Crystal & Symmetry & Theory & Result \\
\hline
monoclinic FeNb$_6$Ru$_5$ & C2/m, monoclinic & DFT (r2SCAN) & ⟨V$_{Bader}$⟩(Nb) 13.6 Å³; ⟨V$_{Bader}$⟩(Fe) 13.6 Å³; ⟨V$_{Bader}$⟩(Ru) 18.4 Å³ \\
tetragonal ordered Mg$_{2.5}$Zn$_{0.5}$Au$_2$ & P4/mmm, tetragonal & DFT (r2SCAN) & ⟨V$_{Bader}$⟩(Mg) 5.8 Å³; ⟨V$_{Bader}$⟩(Au) 29.8 Å³; ⟨V$_{Bader}$⟩(Zn) 26.5 Å³ \\
tetragonal As$_4$MnPd$_3$Sr$_2$ & P-4m2, tetragonal & DFT (r2SCAN) & ⟨V$_{Bader}$⟩(Sr) 18.4 Å³; ⟨V$_{Bader}$⟩(Mn) 14.4 Å³; ⟨V$_{Bader}$⟩(Pd) 20.4 Å³; ⟨V$_{Bader}$⟩(As) 22.4 Å³ \\
monoclinic Mn$_3$NiO$_8$Zn$_2$ & C2/m, monoclinic & r2SCAN+U & ⟨V$_{Bader}$⟩(Zn) 10.7 Å³; ⟨V$_{Bader}$⟩(Ni) 8.7 Å³; ⟨V$_{Bader}$⟩(Mn) 7.4 Å³; ⟨V$_{Bader}$⟩(O) 11.8 Å³ \\
C11H11ClN2Sn & P-1 & r2SCAN+rVV10 & ⟨V$_{Bader}$⟩(N) 12.9 Å³; ⟨V$_{Bader}$⟩(H) 6.6 Å³; ⟨V$_{Bader}$⟩(Sn) 28.3 Å³; ⟨V$_{Bader}$⟩(C) 9.9 Å³; ⟨V$_{Bader}$⟩(Cl) 36.0 Å³ \\
tetragonal PdRh$_2$V & P4/mmm, tetragonal & DFT (r2SCAN) & ⟨V$_{Bader}$⟩(V) 9.4 Å³; ⟨V$_{Bader}$⟩(Rh) 15.3 Å³; ⟨V$_{Bader}$⟩(Pd) 14.9 Å³ \\
LaMgAu4Sn2 & R-3m & DFT (r2SCAN) & ⟨V$_{Bader}$⟩(La) 21.9 Å³; ⟨V$_{Bader}$⟩(Mg) 5.7 Å³; ⟨V$_{Bader}$⟩(Au) 25.7 Å³; ⟨V$_{Bader}$⟩(Sn) 21.4 Å³ \\
triclinic (C$_8$H$_{12}$N$_2$)(C$_2$H$_2$O$_4$) & P-1, triclinic & r2SCAN+rVV10 & ⟨V$_{Bader}$⟩(C) 7.9 Å³; ⟨V$_{Bader}$⟩(H) 5.2 Å³; ⟨V$_{Bader}$⟩(O) 17.8 Å³; ⟨V$_{Bader}$⟩(N) 14.0 Å³ \\
monoclinic P$_2$Sc$_6$Se$_3$Zn & C2/m, monoclinic & DFT (r2SCAN) & ⟨V$_{Bader}$⟩(Sc) 11.3 Å³; ⟨V$_{Bader}$⟩(Zn) 27.8 Å³; ⟨V$_{Bader}$⟩(P) 27.8 Å³; ⟨V$_{Bader}$⟩(Se) 29.0 Å³ \\
rhombohedral ordered Ta$_3$Ga$_{0.5}$Al$_{0.5}$ & R-3, rhombohedral & DFT (r2SCAN) & ⟨V$_{Bader}$⟩(Ta) 18.1 Å³; ⟨V$_{Bader}$⟩(Ga) 17.2 Å³; ⟨V$_{Bader}$⟩(Al) 12.7 Å³ \\
orthorhombic Ag$_5$Se$_4$Y & Immm, orthorhombic & DFT (r2SCAN) & ⟨V$_{Bader}$⟩(Ag) 22.1 Å³; ⟨V$_{Bader}$⟩(Y) 15.5 Å³; ⟨V$_{Bader}$⟩(Se) 27.7 Å³ \\
orthorhombic C$_8$H$_{16}$CuN$_2$O$_5$ & Pmmn, orthorhombic & r2SCAN+rVV10 & ⟨V$_{Bader}$⟩(N) 8.2 Å³; ⟨V$_{Bader}$⟩(H) 5.1 Å³; ⟨V$_{Bader}$⟩(Cu) 10.9 Å³; ⟨V$_{Bader}$⟩(C) 7.1 Å³; ⟨V$_{Bader}$⟩(O) 16.4 Å³ \\
tetragonal CoRuZr$_2$ & P4/mmm, tetragonal & DFT (r2SCAN) & ⟨V$_{Bader}$⟩(Zr) 13.8 Å³; ⟨V$_{Bader}$⟩(Co) 17.8 Å³; ⟨V$_{Bader}$⟩(Ru) 22.6 Å³ \\
triclinic C$_{12}$H$_{16}$Cl$_4$N$_2$O$_6$Pd & P-1, triclinic & r2SCAN+rVV10 & ⟨V$_{Bader}$⟩(N) 12.8 Å³; ⟨V$_{Bader}$⟩(H) 3.7 Å³; ⟨V$_{Bader}$⟩(Pd) 17.4 Å³; ⟨V$_{Bader}$⟩(C) 9.1 Å³; ⟨V$_{Bader}$⟩(O) 17.5 Å³; ⟨V$_{Bader}$⟩(Cl) 30.3 Å³ \\
trigonal As$_2$Mn$_2$Yb & P-3m1, trigonal & DFT (r2SCAN) & ⟨V$_{Bader}$⟩(Yb) 16.5 Å³; ⟨V$_{Bader}$⟩(Mn) 14.5 Å³; ⟨V$_{Bader}$⟩(As) 29.0 Å³ \\
orthorhombic F$_6$RbSrV & Imma, orthorhombic & r2SCAN+U & ⟨V$_{Bader}$⟩(Rb) 27.3 Å³; ⟨V$_{Bader}$⟩(Sr) 16.7 Å³; ⟨V$_{Bader}$⟩(V) 7.9 Å³; ⟨V$_{Bader}$⟩(F) 16.1 Å³ \\
monoclinic O$_{28}$S$_8$SiSr$_2$ & P2$_1$/c, monoclinic & DFT (r2SCAN) & ⟨V$_{Bader}$⟩(Sr) 16.7 Å³; ⟨V$_{Bader}$⟩(Si) 2.5 Å³; ⟨V$_{Bader}$⟩(S) 3.7 Å³; ⟨V$_{Bader}$⟩(O) 16.0 Å³ \\
tetragonal CaPd$_7$Sb$_2$ & I4/mmm, tetragonal & DFT (r2SCAN) & ⟨V$_{Bader}$⟩(Ca) 11.5 Å³; ⟨V$_{Bader}$⟩(Pd) 19.3 Å³; ⟨V$_{Bader}$⟩(Sb) 18.7 Å³ \\
hexagonal Mg$_5$Pt & P-62m, hexagonal & DFT (r2SCAN) & ⟨V$_{Bader}$⟩(Mg) 8.1 Å³; ⟨V$_{Bader}$⟩(Pt) 54.0 Å³ \\
LaY2Sn & Cmcm & DFT (r2SCAN) & ⟨V$_{Bader}$⟩(La) 29.0 Å³; ⟨V$_{Bader}$⟩(Y) 26.4 Å³; ⟨V$_{Bader}$⟩(Sn) 46.8 Å³ \\
monoclinic BrHPbS & C2/m, monoclinic & r2SCAN+rVV10 & ⟨V$_{Bader}$⟩(Pb) 25.1 Å³; ⟨V$_{Bader}$⟩(H) 5.5 Å³; ⟨V$_{Bader}$⟩(S) 27.9 Å³; ⟨V$_{Bader}$⟩(Br) 34.9 Å³ \\
monoclinic I$_4$PuSc & P2/m, monoclinic & r2SCAN+rVV10 & ⟨V$_{Bader}$⟩(Sc) 13.6 Å³; ⟨V$_{Bader}$⟩(Pu) 24.1 Å³; ⟨V$_{Bader}$⟩(I) 45.5 Å³ \\
Pb2SmAl3O8 & Pn-3m & DFT (r2SCAN) & ⟨V$_{Bader}$⟩(Pb) 25.3 Å³; ⟨V$_{Bader}$⟩(Sm) 15.5 Å³; ⟨V$_{Bader}$⟩(Al) 3.5 Å³; ⟨V$_{Bader}$⟩(O) 17.3 Å³ \\
tetragonal Br$_5$CsCuTl$_2$ & I422, tetragonal & r2SCAN+U+rVV10 & ⟨V$_{Bader}$⟩(Cs) 36.5 Å³; ⟨V$_{Bader}$⟩(Tl) 29.5 Å³; ⟨V$_{Bader}$⟩(Cu) 14.4 Å³; ⟨V$_{Bader}$⟩(Br) 35.7 Å³ \\
rhombohedral Al$_5$La$_2$O$_{24}$Sr$_6$Ta$_3$ & R-3m, rhombohedral & DFT (r2SCAN) & ⟨V$_{Bader}$⟩(Sr) 15.2 Å³; ⟨V$_{Bader}$⟩(La) 17.1 Å³; ⟨V$_{Bader}$⟩(Al) 3.1 Å³; ⟨V$_{Bader}$⟩(Ta) 8.6 Å³; ⟨V$_{Bader}$⟩(O) 12.4 Å³ \\
orthorhombic CsMgPbRb & Ama2, orthorhombic & DFT (r2SCAN) & ⟨V$_{Bader}$⟩(Cs) 46.0 Å³; ⟨V$_{Bader}$⟩(Rb) 36.9 Å³; ⟨V$_{Bader}$⟩(Mg) 23.2 Å³; ⟨V$_{Bader}$⟩(Pb) 81.1 Å³ \\
C12H11CdN9O3 & C2 & r2SCAN+rVV10 & ⟨V$_{Bader}$⟩(Cd) 14.5 Å³; ⟨V$_{Bader}$⟩(C) 8.9 Å³; ⟨V$_{Bader}$⟩(O) 16.9 Å³; ⟨V$_{Bader}$⟩(N) 17.9 Å³; ⟨V$_{Bader}$⟩(H) 4.6 Å³ \\
YAgSnS4 & Imma & DFT (r2SCAN) & ⟨V$_{Bader}$⟩(Ag) 23.4 Å³; ⟨V$_{Bader}$⟩(Y) 14.4 Å³; ⟨V$_{Bader}$⟩(Sn) 15.2 Å³; ⟨V$_{Bader}$⟩(S) 28.7 Å³ \\
tetragonal AlMg$_2$Y & P4/mmm, tetragonal & DFT (r2SCAN) & ⟨V$_{Bader}$⟩(Y) 19.3 Å³; ⟨V$_{Bader}$⟩(Mg) 15.2 Å³; ⟨V$_{Bader}$⟩(Al) 42.0 Å³ \\
tetragonal AgCaIn$_5$ & P4/mmm, tetragonal & DFT (r2SCAN) & ⟨V$_{Bader}$⟩(Ca) 14.5 Å³; ⟨V$_{Bader}$⟩(Ag) 22.1 Å³; ⟨V$_{Bader}$⟩(In) 27.8 Å³ \\
C13H7Cl2F4Hg2NO2 & P21 & r2SCAN+rVV10 & ⟨V$_{Bader}$⟩(N) 7.2 Å³; ⟨V$_{Bader}$⟩(H) 6.1 Å³; ⟨V$_{Bader}$⟩(Hg) 24.8 Å³; ⟨V$_{Bader}$⟩(C) 9.4 Å³; ⟨V$_{Bader}$⟩(O) 15.3 Å³; ⟨V$_{Bader}$⟩(Cl) 29.3 Å³ \\
BaCO3 & R3m & DFT (r2SCAN) & ⟨V$_{Bader}$⟩(Ba) 24.4 Å³; ⟨V$_{Bader}$⟩(C) 3.5 Å³; ⟨V$_{Bader}$⟩(O) 15.7 Å³ \\